DFT results

a-HfO2 (6.7 OH/nm²), (cyclopentadienyl)tris(dimethylamido)hafnium adsorbed on a full inhibitor layer of (dimethylamino)trimethylsilane (bound by SiMe3(NMe2) + H* → SiC3H9* + C2H7N; 2.5 per nm²), less one molecule per cell,, 1.19 nm² supercell | transition-state theory on optB88-vdW//r2SCAN+rVV10 (remark: not checked against measurements; one patch of a glass that a learned potential made; with estimated vibrations) | Arrhenius activation energy for molecular desorption (250 °C) 1.29 eV | log10(k_des/s⁻¹) for molecular desorption at 150 °C 3.7 | log10(k_des/s⁻¹) for molecular desorption at 250 °C 6.7 | log10(k_des/s⁻¹) for molecular desorption at 350 °C 8.7
the gas-phase oxidative addition MoCl4 + H2 → MoH2Cl4 | ωB97X-D3(BJ) | H···H separation in the product (cleaved bond) 1.54 Å | Mayer BO of the ruptured H-H bond at the product geometry 0.03 | r(Mo–H) for the bond formed in the product 1.62 Å | Mayer bond order of the new Mo-H bond in the product 0.88 | Hirshfeld charge on Mo in the product 0.63 e
a-InGaZnO4 obtained at a quenching rate of 270 K ps⁻¹, Ga atom (bonded to 4 O; 2.62 Å from the defect) at interstitial H (charge +1; as a hydroxyl; nearest metals Zn at 2.3 Å, In at 2.6 Å, Ga at 2.6 Å, Zn at 2.7 Å and In at 3.0 Å) | r2SCAN meta-GGA (remark: such values missed their lab check; a learned potential made the glass) | ⁷¹Ga QCC (C_Q) 19.5 MHz | EFG asymmetry parameter η 0.77
Mo(110), with half a layer of O in threefold hollows (2×1), reaction BuSH → SBu* + H* (by S-H scission, on the surface's metal atoms; BuSH = butanethiol), 1.12 nm² cell, gas at 10 Pa | transition-state theory on optB88-vdW//r2SCAN+rVV10 (remark: r2SCAN+rVV10 missed its lab check on sticking probabilities; with estimated vibrations) | Arrhenius activation energy of the reaction from the adsorbed state at 250 °C 0.34 eV | lg(k/s⁻¹) for the reaction starting from the adsorbed state, 250 °C 9.4 | log10(k_−1/s⁻¹) for the reverse step at 250 °C 1.6 | lg of the reactive collision probability at the surface at 250 °C 0.0
Hf in P63/mmc, I2 stacking fault on (0001) | r2SCAN meta-GGA (remark: rough) | expansion normal to the fault plane 0.10 Å
amorphous phase of In-Ga-Zn-O with 3:1:1 cation stoichiometry, In atom (bonded to 5 O; 3.26 Å from the defect) at an O vacancy holding two H (charge 0; as two H on metals; the missing O was bonded to 3 In and 1 Ga; nearest metals Ga at 1.8 Å, In at 2.3 Å, In at 2.7 Å, In at 2.7 Å and In at 3.4 Å) | r2SCAN meta-GGA (remark: not checked against measurements; a learned potential made the glass; with the core hole its sign may differ) | initial-state chemical shift of the In 1s binding energy from its mean in the defect-free film -0.22 eV | In 1s BE shift (initial state only, same atom, defective minus pristine) -0.22 eV
β-Si3N4(0001) with 6.0 OH/nm² and 6.0 NH/nm², reaction O-[C4H12NSi]* + HfCl4 → O-HfCl3* + [C4H12NSi]Cl at a full inhibitor layer of bis(dimethylamino)dimethylsilane (bound by SiMe2(NMe2)2 + H* → SiC4H12N* + C2H7N; 2.0 per nm²), 1.50 nm² supercell | optB88-vdW//r2SCAN+rVV10 (remark: not checked against measurements; the slab has a lower form) | ETS relative to the separated reactants 1.51 eV | Ea from the adsorbed state 2.38 eV | ΔE_rxn (separated reactants → adsorbed products) 0.02 eV | ΔEr for non-interacting reactants going to non-interacting products 0.36 eV
amorphous In-Zn-O with In:Zn = 2:1, O atom (bonded to 4 In; 2.82 Å from the defect) at interstitial H (charge +1; as a hydroxyl; nearest metals Zn at 2.4 Å, In at 2.7 Å, In at 2.7 Å, Zn at 2.8 Å and In at 2.9 Å) | HSE06 on r2SCAN geometries (remark: such values missed their lab check; a learned potential made the glass; includes a lasting rearrangement of the glass) | ¹⁷O QCC (C_Q) 2.24 MHz
(101) face of alpha-cristobalite SiO2 carrying 4.9 hydroxyls per square nanometre as single silanols, C atom (in C4H13N2Si; bonded to 3 H and N; one of 4 alike) of the adsorbed product of the step O-H* + SiH(NMe2)3 → O-SiH(NMe2)2* + HNMe2, coverage = 0.61/nm2 | r2SCAN on r2SCAN+rVV10 geometries (remark: the product may have lower forms) | Bader atomic charge q(C) in the electronic ground state 0.40 e | net Bader charge of the core-ionized carbon atom, core-hole charge included -0.78 e | gain in QTAIM electron population of the adsorbate due to the core hole (exaggerates the charge transfer) 0.08 | range of initial-state C 1s core-level shifts among like atoms (max − min) 0.32 eV
single Si vacancy at the mixed Rh/Si-terminated RhSi(010) surface (MnP type), ideal, unreconstructed surface | r2SCAN + transition-state theory with r2SCAN vibrations (remark: this method missed its lab check on pure metals' adatoms; a lower path may exist) | log10 D_defect (cm²/s) at 300 °C, ⊥ [100] -13.1 | log10 of the surface mass-transport diffusivity δD (cm³/s) at 100 °C across [100], stoichiometric crystal -37.8 | log10 of the surface mass-transport diffusivity δD (cm³/s) at 300 °C across [100], stoichiometric crystal -27.6 | log10 of the surface mass-transport diffusivity δD (cm³/s) at 400 °C across [100], stoichiometric crystal -24.8
clean TiSi2(001) with the C54 structure, 1.57 nm² supercell | r2SCAN+rVV10 (remark: the slab has a lower form) | electron work function 3.84 eV
Al(N(CH3)2)2/Al3Ti(110) (Al-terminated) | rev-vdW-DF2 | sum of net atomic Bader charges over the adsorbate -0.75 e | work function change upon adsorption at one adsorbate per 1.4 nm² -0.87 eV | ω_max of the adsorbate (harmonic) 2979 cm-1
OH⁻ + SnCl(OH)2 fragmentation channel of gas-phase SnCl(OH)3⁻ | ωB97M-V//ωB97X-D3(BJ) (remark: not checked against measurements) | dissociation energy (T = 0 K) 3.59 eV
C14 Laves phase Na2Ba in P63/mmc, r2SCAN structure | PBEsol + Boltzmann transport with a constant relaxation time (remark: the same calculation in r2SCAN missed its lab check on Hall coefficients for a constant mean free path; a lower, magnetic state may exist) | ordinary low-field Hall coefficient RH for B ∥ a at 295 K (negative for electrons) -9.23 ×10⁻¹⁰ m³/C | weak-field ordinary Hall constant at 295 K for a c-axis field (positive if hole-like) -3.33 ×10⁻¹⁰ m³/C | ordinary Hall coefficient R0 in the weak-field limit at 295 K, averaged over directions (negative for electron-like carriers) -7.26 ×10⁻¹⁰ m³/C
free-standing 2H-WS2 monolayer with an Fe interstitial inside the layer | HSE06 hybrid DFT (remark: the same atoms are lower as another defect; not checked against measurements) | binding energy of the free neutral atom to the sheet (positive if bound) -3.30 eV
scission of SiF3N(CH3)2* into SiF2N(CH3)2* and F* on the (011) face of IrSi terminated by Si (axes b < a < c) | rev-vdW-DF2 (remark: the saddle is mainly another motion than the bond's breaking) | stretched Si-F bond length in the TS geometry (bond breaking) 1.62 Å | transition-state imaginary-mode wavenumber with immobile slab atoms, sign dropped 69 cm-1 | net Bader charge of the adsorbate at the transition state -0.27 e | ZPE correction to the forward barrier -0.02 eV
trichromium silicide in Pm-3n, #223, randomly distributed Si vacancies, defect-to-lattice-site ratio 6.2:100, corresponding to 25% of the silicon positions | LDA on PBEsol geometries | g(EF), electronic density of states per atom at the Fermi level 0.65 states/(eV atom)
gas-phase reaction ZrI4 + H2S → ZrI3(SH) + HI | r2SCAN-D4//PBE0-D3(BJ) (remark: not checked against measurements) | molar enthalpy of reaction, Δ_rH_m, at 298 K 51.4 kJ mol⁻¹
the aqueous cleavage of the Si-N bond of Si(NHSiH3)2(NH2)-NH2 (a cluster model of silicon nitride) by acid hydrolysis with H3O⁺, 3 further explicit waters, etchant at 1 mol/L, associative path | DLPNO-CCSD(T)/CBS//B3LYP-D4 plus ωB97M-V/SMD solvation (remark: this method missed its lab check; the vibrations don't confirm a saddle) | free energy of the Si–O bond-forming transition state TS1 relative to the isolated reactants at 25 °C 9.0 kJ mol⁻¹
gaseous WMe5, name: pentamethyltungsten | ωB97M-V//ωB97X-D3(BJ) (remark: not checked against measurements) | vertical ionization energy 6.74 eV | IE_ad 6.59 eV | adiabatic EA 1.02 eV | E(neutral) − E(anion) at the anion's equilibrium geometry 1.68 eV
anatase TiO2:B (2 B replacing Ti, 1 O vacancy, 16-formula-unit cell), lowest-energy configuration found, relaxed to zero stress, space group P-1, parent anatase axes with a ≤ b, single domain at 0 K and constant strain | DFT (PBEsol) (remark: the same calculation in r2SCAN+rVV10 missed its lab check) | differential permittivity along a averaged over fields from −1 to +1 MV/cm 41.3 | electric-field-induced polarisation in the a direction at 1 MV/cm 3.57 μC cm⁻² | stored energy density at 1 MV/cm along a 1.78 J/cm³
amorphous phase of In-Ga-Zn-O with 10:1:1 cation stoichiometry, O atom (bonded to 4 In; 2.99 Å from the defect) (the lower in coupling of 2 such) at interstitial H (charge -1; as H on metal; nearest metals In at 1.8 Å, In at 2.1 Å, Ga at 2.9 Å, In at 3.6 Å and In at 3.7 Å) | HSE06 on r2SCAN geometries (remark: such values missed their lab check; a learned potential made the glass; usually not the lowest form at this charge) | ¹⁷O QCC (C_Q) -1.19 MHz
S adatom defect in free-standing monolayer TiS3 | HSE06 hybrid DFT (remark: such sites, shapes and spins missed their lab check) | total spin magnetisation (q = +1) 1 μ_B | total spin magnetisation (q = 0) 0.0 μ_B
otherwise clean Si(001)-2×1 under +3.0% in-plane strain, reaction H* + H* → H2(g) (recombinative desorption) at the two atoms of one dimer (Si-H and Si-H), 2.51 nm² surface cell | rev-vdW-DF2//r2SCAN+rVV10 (remark: not checked against measurements) | overall reaction energy, products separated 1.90 eV | energy change of reaction up to the adsorbed products 1.84 eV | energy required to desorb the gaseous product 0.06 eV